Simulation summary

At the ωB97M-V/SMD//B3LYP-D4 level, the third transition state in the aqueous cleavage of the Si-H bond of Si(OSiH3)3-H (a cluster model of silicon's native oxide) by OH⁻ (3 further explicit waters, etchant at 1 mol/L, associative path; at this point: H transfer) shows an intrinsic atomic orbital (IAO) charge on the Si center of 1.91 e and an IAO charge q(H) of the leaving atom of -0.45 e.

At the ωB97M-V/SMD//B3LYP-D4 level, the second transition state in the aqueous cleavage of the Si-Si bond of Si(SiH3)2(OH)-SiH3 (a cluster model of silicon) by water (helped by NH3) (3 further explicit waters, etchant at 1 mol/L, direct path with no adduct; at this point: H transfer) shows an intrinsic atomic orbital (IAO) charge on the Si center of 1.03 e and an IAO charge q(Si) of the leaving atom of -0.06 e.

At the ωB97M-V/SMD//B3LYP-D4 level, the third transition state in the aqueous cleavage of the Si-Si bond of SiH(OH)2-SiH3 (a cluster model of silicon) by HF with H3O⁺ (3 further explicit waters, etchant at 1 mol/L, its parts already together, associative path; at this point: 3 H transfers) shows an intrinsic atomic orbital (IAO) charge on the Si center of 1.77 e and an IAO charge q(Si) of the leaving atom of -0.18 e.

According to ωB97M-V/SMD//B3LYP-D4, intermediate 2 for HF$_2$⁻/NH$_4$⁺ cleavage of the Si–Ge bond in SiH$_3$–GeH$_3$, a cluster model of SiGe, in water (3 further explicit waters, etchant at 1 mol/L, its parts already together, associative path; at this point: with the bond broken and a new group on the center) has an intrinsic atomic orbital (IAO) charge on the Si center of 1.06 e, an IAO charge q(Ge) of the leaving atom of -0.39 e and a Wiberg index of the Si–F bond just formed of 0.56.

At the ωB97M-V/SMD//B3LYP-D4 level, the third transition state in the aqueous cleavage of the Si-H bond of Si(SiH3)2(OH)-H (a cluster model of silicon) by water (helped by NH3) (3 further explicit waters, etchant at 1 mol/L, associative path; at this point: H transfer) shows an intrinsic atomic orbital (IAO) charge on the Si center of 1.05 e and an IAO charge q(H) of the leaving atom of -0.41 e.

At the ωB97M-V/SMD//B3LYP-D4 level, the second activated complex formed as water breaks the Si–Ge bond of Si(GeH$_3$)(SiH$_3$)(OH)-GeH$_3$ (a cluster mimicking SiGe) in an aqueous medium (3 further explicit waters, in pure water, direct path with no adduct; at this point: 2 H transfers) shows an intrinsic atomic orbital (IAO) charge on the Si center of 1.10 e and an IAO charge q(Ge) of the leaving atom of -0.11 e.

According to ωB97M-V/SMD//B3LYP-D4, TS4 for the aqueous cleavage of the Si-Ge bond in the SiH$_2$(GeH$_3$)-GeH$_3$ cluster model of SiGe by F⁻ (4 further explicit waters, etchant at 1 mol/L, associative path; at this point: H transfer) has an intrinsic atomic orbital (IAO) charge on the Si center of 0.95 e and an IAO charge q(Ge) of the leaving atom of -0.12 e.

According to ωB97M-V/SMD//B3LYP-D4, the third intermediate in the aqueous cleavage of the Si-As bond of SiF3-AsH2 (a cluster model of arsenic-doped silicon) by OH⁻ (3 further explicit waters, etchant at 1 mol/L, associative path; at this point: with the bond broken and a new group on the center) has an intrinsic atomic orbital (IAO) charge on the Si center of 2.06 e, an IAO charge q(As) of the leaving atom of -0.62 e and a Wiberg index of the Si–O bond just formed of 1.03.

At the ωB97M-V/SMD//B3LYP-D4 level, the SiH$_2$(OH)-GeH$_3$ cluster model of SiGe at the second transition state of H$_3$PO$_4$-mediated Si–Ge bond hydrolysis in water (3 further explicit waters, etchant at 1 mol/L, direct path with no adduct; at this point: H transfer) shows an intrinsic atomic orbital (IAO) charge on the Si center of 1.39 e and an IAO charge q(Ge) of the leaving atom of -0.18 e.

According to ωB97M-V/SMD//B3LYP-D4, the third transition state in the aqueous cleavage of the Si-H bond of Si(SiH3)2(OH)-H (a cluster model of silicon) by OH⁻ (3 further explicit waters, etchant at 1 mol/L, associative path; at this point: H transfer) has an intrinsic atomic orbital (IAO) charge on the Si center of 1.07 e and an IAO charge q(H) of the leaving atom of -0.46 e.

At the ωB97M-V/SMD//B3LYP-D4 level, the third TS in the Si-Ge bond-breaking reaction between NH$_2$O⁻(aq) and the SiGe model cluster Si(OH)$_3$-GeH$_3$ (3 further explicit waters, etchant at 1 mol/L, associative path; at this point: H transfer) shows an intrinsic atomic orbital (IAO) charge on the Si center of 1.90 e and an IAO charge q(Ge) of the leaving atom of -0.11 e.

At the ωB97M-V/SMD//B3LYP-D4 level, the third intermediate in the aqueous cleavage of the Si-Ge bond of SiF3-Ge(SiH3)3 (a cluster model of SiGe) by F⁻ (3 further explicit waters, etchant at 1 mol/L, associative path; at this point: with the bond broken and a new group on the center) shows an intrinsic atomic orbital (IAO) charge on the Si center of 2.08 e, an IAO charge q(Ge) of the leaving atom of -0.60 e and a Wiberg index of the Si–O bond just formed of 0.58.